Calculated properties

Within HSE06, a cadmium-on-aluminum substitution in corundum (Al2O3) (charge 0, spin 1/2, about C1 symmetry) is found to have a sum of Al atomic spin populations of -0.02 electrons, a sum of Cd atomic spin populations of 0.14 electrons and a sum of O atomic spin populations of 0.88 electrons.
C on N's site next to Li on Al's site in wurtzite AlN (space group P63mc) (charge -2, spin 1/2, about C3v symmetry) was studied in PBEsol on HSE06 geometries, where its sum of Al atomic spin populations equals 0.08 electrons, its sum of C atomic spin populations equals 0.64 electrons, its sum of Li atomic spin populations equals 0.07 electrons and its sum of N atomic spin populations equals 0.20 electrons.